Formula & Space group & Case & Method & Calculated bandgap energy [eV] & lab value \\
\hline
orthorhombic TiAuAgCs2S4 & C222, #21 & - & HSE & 2.18 & - \\
cubic AlLu & Pm-3m, #221 & +1.6% axial strain in the [001] direction & HSE & 0.00 & - \\
orthorhombic cesium tantalate & Cmmm, #65 & - & B3LYP & 3.79 & - \\
tetragonal NaTlS & P4/nmm, #129 & - & vdW-DF3-opt2 & 1.31 & - \\
cubic Cd2AgSc & Fm-3m, #225 & under biaxial strain of -0.8% in the (111) plane & HSE & 0.00 & - \\
tetragonal TaGaBa2O6 & P4/mmm, #123 & - & HSE & 2.55 & - \\
rhombohedral aluminum oxide & R3m, #160 & - & rMS-RPBEl & 4.49 & Al2O3 (corundum, R-3c): band gap 9.1 eV (300 K, normal-incidence specular reflectance) \\
CuCN & P6mm & on the lattice of AuCN & optB88-vdW & 1.41 & - \\
orthorhombic palladium monosilicide & Cmcm, #63 & - & WC & 0.00 & PdSi (B31, Pnma): band gap 0 eV (a metal, no gap) \\
trigonal Cd4STe3 & P3m1, #156 & - & PBEsol+D3(BJ) & 0.26 & - \\
tetragonal RuNb5 & P4/mmm, #123 & -0.8% axial strain in the [100] direction & rVV10 & 0.00 & - \\
alpha-tin monosulfide & - & under biaxial strain of -3% in the (001) plane & HSE & 1.21 & unstrained SnS (orthorhombic, Pnma): band gap 1.1 eV (approximate) \\